First-principles data

- YMgAg<sub>2</sub> (Fm-3m): r2SCAN avg. Bader vol. (Y) 16.0 Å³, avg. Bader vol. (Mg) 7.3 Å³, avg. Bader vol. (Ag) 30.5 Å³
- Mg6PdAu3 (P21/m): r2SCAN avg. Bader vol. (Mg) 6.3 Å³, avg. Bader vol. (Pd) 35.9 Å³, avg. Bader vol. (Au) 34.7 Å³
- MnFePtAl (F-43m): r2SCAN avg. Bader vol. (Mn) 10.5 Å³, avg. Bader vol. (Fe) 13.7 Å³, avg. Bader vol. (Pt) 24.3 Å³, avg. Bader vol. (Al) 6.1 Å³
- Sc<sub>6</sub>AuAs<sub>2</sub>Se<sub>3</sub> (C2/m): r2SCAN avg. Bader vol. (Sc) 11.3 Å³, avg. Bader vol. (Au) 32.2 Å³, avg. Bader vol. (As) 30.0 Å³, avg. Bader vol. (Se) 29.6 Å³
- Rb<sub>3</sub>Y<sub>2</sub>NpTe<sub>6</sub> (C2/m): r²SCAN+rVV10 avg. Bader vol. (Rb) 29.7 Å³, avg. Bader vol. (Y) 16.8 Å³, avg. Bader vol. (Np) 24.0 Å³, avg. Bader vol. (Te) 50.5 Å³
- Na<sub>2</sub>Sc<sub>2</sub>TiSe<sub>6</sub> (C2/m): r2SCAN avg. Bader vol. (Na) 9.6 Å³, avg. Bader vol. (Sc) 10.6 Å³, avg. Bader vol. (Ti) 9.8 Å³, avg. Bader vol. (Se) 35.5 Å³
- Sc<sub>5</sub>Ag<sub>2</sub> (Ibam): r2SCAN avg. Bader vol. (Sc) 15.3 Å³, avg. Bader vol. (Ag) 39.7 Å³
- Ba2Zn4In3Ga (P-4m2): r2SCAN avg. Bader vol. (Ba) 27.6 Å³, avg. Bader vol. (Zn) 21.2 Å³, avg. Bader vol. (In) 27.6 Å³, avg. Bader vol. (Ga) 24.2 Å³
- MgInGa<sub>2</sub> (Cmcm): r2SCAN avg. Bader vol. (Mg) 7.8 Å³, avg. Bader vol. (In) 24.4 Å³, avg. Bader vol. (Ga) 25.9 Å³
- Ba<sub>2</sub>PuS<sub>6</sub> (P4<sub>2</sub>/nmc): r²SCAN+rVV10 avg. Bader vol. (Ba) 26.0 Å³, avg. Bader vol. (Pu) 17.8 Å³, avg. Bader vol. (S) 26.8 Å³
- BaAg<sub>2</sub>S<sub>2</sub> (P-3m1): r2SCAN avg. Bader vol. (Ag) 21.4 Å³, avg. Bader vol. (Ba) 25.6 Å³, avg. Bader vol. (S) 26.1 Å³
- VCr<sub>2</sub>Pt<sub>9</sub> (P4/mmm): r2SCAN avg. Bader vol. (V) 9.0 Å³, avg. Bader vol. (Cr) 9.5 Å³, avg. Bader vol. (Pt) 16.6 Å³
- Mg<sub>4</sub>In<sub>2</sub>Ga<sub>5</sub> (P2/m): r2SCAN avg. Bader vol. (Mg) 6.7 Å³, avg. Bader vol. (In) 29.6 Å³, avg. Bader vol. (Ga) 26.7 Å³
- Sr<sub>2</sub>Ca<sub>2</sub>Ni<sub>3</sub>C<sub>5</sub> (C2/m): r2SCAN avg. Bader vol. (Sr) 18.9 Å³, avg. Bader vol. (Ca) 14.1 Å³, avg. Bader vol. (Ni) 19.1 Å³, avg. Bader vol. (C) 15.3 Å³
- Na2C3O2 (C2/c): r2SCAN avg. Bader vol. (Na) 9.0 Å³, avg. Bader vol. (C) 13.7 Å³, avg. Bader vol. (O) 17.1 Å³
- SrLu2Se4 (Pnma): r²SCAN+rVV10 avg. Bader vol. (Sr) 19.2 Å³, avg. Bader vol. (Lu) 14.5 Å³, avg. Bader vol. (Se) 33.9 Å³
- NiAu<sub>6</sub>Zn (P4/mmm): r2SCAN avg. Bader vol. (Ni) 11.7 Å³, avg. Bader vol. (Au) 17.8 Å³, avg. Bader vol. (Zn) 11.3 Å³
- φ-AgIn<sub>2</sub>: r2SCAN avg. Bader vol. (Ag) 20.2 Å³, avg. Bader vol. (In) 23.5 Å³
- Pd6AuBi2 (C2/m): r2SCAN avg. Bader vol. (Pd) 16.6 Å³, avg. Bader vol. (Au) 19.1 Å³, avg. Bader vol. (Bi) 19.1 Å³
- Li3Mg2TaO6 (C2/m): r2SCAN avg. Bader vol. (Li) 3.0 Å³, avg. Bader vol. (Mg) 4.4 Å³, avg. Bader vol. (Ta) 8.7 Å³, avg. Bader vol. (O) 14.3 Å³
- VW<sub>7</sub> (R-3m): r2SCAN avg. Bader vol. (V) 10.3 Å³, avg. Bader vol. (W) 16.3 Å³
- AuIn<sub>2</sub>S (R-3m): r2SCAN avg. Bader vol. (Au) 26.0 Å³, avg. Bader vol. (In) 18.5 Å³, avg. Bader vol. (S) 24.4 Å³
- NiZr<sub>6</sub>N<sub>4</sub> (Cmcm): r2SCAN avg. Bader vol. (Ni) 22.1 Å³, avg. Bader vol. (Zr) 13.4 Å³, avg. Bader vol. (N) 12.7 Å³
- RbKNbF6 (P-31c): r2SCAN avg. Bader vol. (Rb) 27.4 Å³, avg. Bader vol. (K) 20.5 Å³, avg. Bader vol. (Nb) 10.9 Å³, avg. Bader vol. (F) 18.1 Å³